A defect pair of a N-on-O substitution and a P-on-Ge substitution in quartz-type GeO2 (ground-state configuration in each charge state) was studied in DD-r2SCAN (remark: the pair may not be bound; the supercell may bias an open shell's anisotropy; not checked against measurements), where its slope of defect formation energy vs. (001) biaxial tensile strain, charge state +1, Fermi level at VBM equals 27 meV/%, its strain derivative of the defect formation energy for uniaxial stress along [100] (tensile strain positive), charge state +1, EF at the VBM, minimum over defect orientations equals -1 meV/% and its upper limit over orientations of the formation energy vs. tensile strain slope, uniaxial stress along [100], charge +1, Fermi energy at the valence band edge equals 24 meV/%.
A defect pair of a Mg-on-Ga substitution and a Si-on-Ga substitution in beta-Ga2O3 (charge +1, spin 1/2, on the Ga site with 4 O at a mean 1.84 Å and the Ga site with 6 O at a mean 2.00 Å, about C1 symmetry, nucleus: Ga with 4 O at 1.83 to 1.87 Å, 4.36 Å from the atom with the most spin) was studied in r2SCAN on HSE06 geometries (remark: the sign means little, as η is near 1), where its e²qQ/h for ⁶⁹Ga equals 16.9 MHz.
Within PBE0-D3(BJ)/SMD//B3LYP-D4, the aqueous cleavage of the Si-O bond of Si(CF3)(OH)2-OSiH3 (a cluster model of a low-k film or a silane's monolayer) by HF (3 further explicit waters, etchant at 1 mol/L, associative path) (remark: this method missed its lab check) is found to have a largest free energy barrier at 25 °C measured from the reactants or any preceding minimum of 32.5 kJ mol⁻¹ and a log10 k (Eyring, per bond, k in s⁻¹, 25 °C, 1 M etchant) of 7.1.
Within r2SCAN+rVV10, the reaction AlMe3 → AlMe2* + Me* (dissociative adsorption) on adsorbate-free rutile TiO2(110) (1.15 nm² surface cell) (remark: not checked against measurements; other bonds change too; sensitive to the slab's thickness) is found to have an E(product) − E(separated reactants) of -1.84 eV.
Within DFT (PBEsol), the band of the symmetric C-H stretch of CH3 bonded to C (2 modes per cell) at the reacting site after the step Ru(dmbd)(CO)3 → Ru(dmbd)(CO)2* + CO (dmbd = 2,3-dimethylbutadiene) on hydroxylated α-Al2O3(0001) slab bearing 15.3 bridging OH per square nanometer of surface (cell area 1.4 nm²) (remark: such values missed their lab check in r2SCAN+rVV10; the product may have lower forms) is found to have an intensity-weighted mean harmonic frequency of 2949 cm^-1.
Within HSE06-D3(BJ)//r2SCAN+rVV10 with a CCSD(T) cluster correction, the reaction O-GaMe2* + N2O → O-GaMe(OMe)* + N2 (oxidant's insertion; following O-H* + GaMe3 → O-GaMe2* + CH4; the grafted Ga is bonded to one O and one OH of the surface) on OH-terminated α-cristobalite SiO2(101) with 4.9 OH nm⁻² as single silanols (1.63 nm² supercell) (remark: not checked against measurements) is found to have a ΔE‡ relative to the adsorbed reactants of 2.11 eV, a barrier height measured from the separated reactants of 1.85 eV, a reverse energy barrier from the product state before desorption of 5.41 eV and an overall activation energy (maximum energy increase from any state to any later state, including desorption) of 2.11 eV.
a Si dangling bond (backed by three N) with As in place of the Si near the interface of Si3N4 on the polar faces of GaN (1.0 Å into the amorphous Si3N4 from interface 2, the N face, (000-1), of GaN against Si3N4) was studied in HISS (remark: one site in one model; the glass itself may hold the carrier; includes a wider rearrangement of the stack; the same calculation in HSE06 missed its lab check), where its ε(+1/0) − E_VBM, GaN equals 0.54 eV.
Within HSE06 ΔSCF on r2SCAN geometries, a defect pair of substitutional Al and substitutional Mg in C [Fd-3m] (charge -1, atom: Al with 6 C at 1.87 to 2.27 Å and 1 Mg at 2.19 Å, part of the defect) (remark: such values missed their lab check, which had only other elements; one k-point can split like atoms by about 0.3 eV) is found to have a ΔEB(Al 2p) relative to Al_C (q = -1) of 1.06 eV.
Within B3LYP-D4/C-PCM, the fourth intermediate in the aqueous cleavage of the Si-Sn bond of SiH2(OH)-SnH3 (a cluster model of SiGeSn) by HF2⁻ (3 further explicit waters, etchant at 1 mol/L, associative path; at this point: with the bond broken and a new group on the center) is found to have a Si–Sn distance to the leaving group of 5.427 angstrom.
Within DFT (PBEsol), a defect pair of a Mo-on-Ta substitution and a Ta vacancy defect in θ-TaN (minimum-energy geometry along the jump path) (remark: a rival form or path lies close; not checked against measurements) is found to have a defect relaxation volume of -5.5 Å3.
The reaction SiH3(NiPr2) → SiH3* + NiPr2* (dissociative adsorption) on clean (0001) surface of Co (0.84 nm² surface cell) was studied in r2SCAN+rVV10 (remark: crowded by its periodic images), where its ΔE_ZPE of the product state, referenced to the separated reactants equals -0.15 eV.
Within DFT (r2SCAN), InAs [F-43m] (under a constant hydrostatic tension of 2 GPa, in tension along [111], other stresses relaxed, stress and strain counted from the hydrostatic state) is found to have a strain perpendicular to both the pulling direction and [1-10] at 1% axial extension of -0.2 %, a strain perpendicular to both the pulling direction and [1-10] at 2.5% axial extension of -0.4 %, a strain perpendicular to both the pulling direction and [1-10] at 5% axial extension of -0.8 %, a strain perpendicular to both the pulling direction and [1-10] at 7.5% axial extension of -1.1 %, a strain perpendicular to both the pulling direction and [1-10] at 10% axial extension of -1.3 % and a strain perpendicular to both the pulling direction and [1-10] at 12.5% axial extension of -1.4 %.
An N atom (bonded to 2 C and Hf, and to In of the surface) of intact adsorbed HfCp(NMe2)3 on bare InP (110) substrate (at a coverage of 0.68/nm²) was studied in HSE06 ΔSCF on r2SCAN+rVV10 geometries (remark: its lab check passed, but had no case like this), where its N 1s binding energy (referenced to the vacuum level of the adsorbate-free surface, calibrated to one measured line) equals 403.35 eV.
The O atom (of those within 4 Å) whose 1s level changes most at an O vacancy (charge 0) in amorphous Ga-Zn mixed oxide with a molar Ga-to-Zn ratio of 1:2 was studied in r2SCAN ΔSCF (remark: not checked against measurements; a learned potential made the glass; some sites include a lasting rearrangement of the glass), where its mean shift in O 1s core-electron binding energy (ΔCEBE) across 28 sites, measured from the oxygen average in the defect-free film equals -0.22 eV, its lowest O 1s core-level shift among 28 sites, relative to the mean O 1s binding energy of the defect-free film equals -0.92 eV, its maximum ΔEB(O 1s) over 28 sites, referenced to the mean for O in the defect-free film equals 1.09 eV, its dispersion (1 s.d.) of oxygen 1s core-level shifts among 28 sites equals 0.55 eV, its mean O 1s binding-energy shift of the 6 sites coordinated by 2 Ga and 1 Zn, referenced to the mean for O in the defect-free film equals 0.14 eV and its mean O 1s binding-energy shift of the 5 sites coordinated by 1 Ga and 2 Zn, referenced to the mean for O in the defect-free film equals -0.43 eV.
the reaction HCl* + O* → OH* + Cl* on Mo/N-terminated β-Mo2N(001) was studied in optB88-vdW//rev-vdW-DF2 (remark: the same calculation in rev-vdW-DF2 missed its lab check; no saddle, as the path falls straight to the products), where its Ea along the proposed path (from separately adsorbed reactants) equals 0.04 eV.
gaseous Te(iPr)2 (name: diisopropyltellurium) was studied in binary-encounter-Bethe (BEB) theory on G0W0 levels//ωB97X-D3(BJ) (remark: not checked against measurements), where its σ_ion (total, electron impact, 8 eV) equals 0.229 Å², its σ_ion (total, electron impact, 10 eV) equals 1.15 Å², its σ_ion (total, electron impact, 12 eV) equals 2.49 Å², its σ_ion (total, electron impact, 15 eV) equals 5.24 Å², its σ_ion (total, electron impact, 20 eV) equals 10.7 Å² and its σ_ion (total, electron impact, 30 eV) equals 18.2 Å².
Within r2SCAN+rVV10, a single chlorine adatom on a bare GaAs(110) surface (remark: this method missed its lab check on barriers) is found to have a minimum activation energy for surface diffusion by hopping of 0.635 eV and a second-lowest directional hopping barrier for surface diffusion of 1.185 eV.
Within hybrid DFT (HSE06), H_i in a-In-Si-O (In:Si = 14:1) (averaged over samples) (remark: a learned potential made the glass; not checked against measurements; the RPA puts such levels lower in energy; some of its traps are shallow in r2SCAN, and may ionise in a larger cell) is found to have a defect level +1/-1 below EC (positive = below the CBM), with each charge state at its minimum-energy site of -1.00 eV.
Within DFT (r2SCAN), the recoil ejection of F from the surface of Si0.5Ge0.5(100)-(2×1) with one H per dimer atom and 6.5 F per nm² substituted for H (momentum imparted along the outward normal to the topmost atom, F, held to the surface by 1 F-Si bond, 1.22 nm² surface cell at 0 K) is found to have a pre-recoil F–Si bond distance between the kicked species and the surface of 1.58 angstrom and an initial Bader charge of the F recoil atom of -0.83 e.
gaseous PH(NMe2) (name: (dimethylamido)hydridophosphorus) was studied in binary-encounter-Bethe (BEB) theory on G0W0 levels//ωB97X-D3(BJ) (remark: not checked against measurements), where its ionization rate constant Kiz for Maxwellian electrons at Te = 2 eV equals 7.5e-16 m³/s, its ionization rate constant Kiz for Maxwellian electrons at Te = 3 eV equals 4.2e-15 m³/s, its ionization rate constant Kiz for Maxwellian electrons at Te = 5 eV equals 2.2e-14 m³/s and its ionization rate constant Kiz for Maxwellian electrons at Te = 10 eV equals 9.8e-14 m³/s.
A surface Al atom (bonded to 6 Al, and to C of the adsorbate; 0.5 Å above the adsorbate-free surface's top heavy atom) beside the adsorbed product of the step Pt(MeCp)Me3 → Pt(MeCp)Me2* + Me* on clean (111) surface of aluminum (at a coverage of 0.91/nm²) was studied in PBEsol ΔSCF on r2SCAN+rVV10 geometries (remark: its lab check passed, but had no case like this; the product may have lower forms), where its EB(Al 2p3/2) (EF = 0, calibrated to one experimental line) equals 72.60 eV and its Al 2p3/2 relative binding energy (substrate line set to zero) equals -0.04 eV.
Within hybrid DFT (HSE06), a C-on-Sr substitution in ferroelectric SrBi2Ta2O9 (μi = μi(pure element) for every species) (remark: not checked against measurements) is found to have a defect formation energy at mid-gap of 5.64 eV, a most stable charge state with the Fermi level at midgap of 2 e, an E_form at the VBM (q = +2) of 1.89 eV and an E_form at the VBM (q = 0) of 8.85 eV.
A Ga atom (bonded to 4 O; 3.77 Å from the defect) at interstitial H (charge +1; as a hydroxyl; nearest metals Ga at 2.3 Å, Ga at 2.6 Å, In at 2.7 Å, Zn at 3.0 Å and Ga at 3.2 Å) in amorphous indium gallium zinc oxide with an atomic ratio of In:Ga:Zn = 1:4:1 was studied in LAK on r2SCAN geometries (remark: such values missed their lab check; a learned potential made the glass), where its nuclear quadrupole coupling constant C_Q of ⁷¹Ga equals 16.0 MHz.
Within HSE06 on r2SCAN geometries, an O atom (bonded to 4 In; to 3 In without the defect; 3.34 Å from the defect) at an O vacancy holding two H (charge 0; as two H on metals; the missing O was bonded to 3 In; nearest metals In at 2.2 Å, In at 2.3 Å, In at 2.4 Å, In at 3.2 Å and In at 3.2 Å) in amorphous form of In2O3 (remark: such values missed their lab check; a learned potential made the glass) is found to have a ¹⁷O C_Q of 2.60 MHz.